r²SCAN+rVV10 gives a-ZrO2-La2O3-Al2O3-HfO2 (17.7 mol% HfO2, 13.9 mol% La2O3 and 12.7 mol% Al2O3, balance ZrO2) (remark: a learned potential made the glass) an average Z*(Al) of 2.94 e, an average Z*(Hf) of 4.82 e, an average Z*(La) of 4.22 e, an average Z*(O) of -2.43 e and an average Z*(Zr) of 4.95 e.

r²SCAN+rVV10 predicts that a-In10S71Se19 (remark: a learned potential made the glass) has an average Z*(In) of 2.65 e, an average Z*(S) of -0.32 e and an average Z*(Se) of -0.17 e.

r²SCAN+rVV10 gives a-Si0.56B0.29Al0.15OxNy (N/(N+O) = 0.3) (remark: a learned potential made the glass; the cells have voids) an average Z*(Al) of 2.70 e, an average Z*(B) of 2.04 e, an average Z*(N) of -2.00 e, an average Z*(O) of -1.71 e and an average Z*(Si) of 3.20 e.

r²SCAN+rVV10 gives amorphous La41Ti32Hf27 oxide (remark: a learned potential made the glass) an average Z*(Hf) of 4.85 e, an average Z*(La) of 4.29 e, an average Z*(O) of -2.51 e and an average Z*(Ti) of 4.50 e.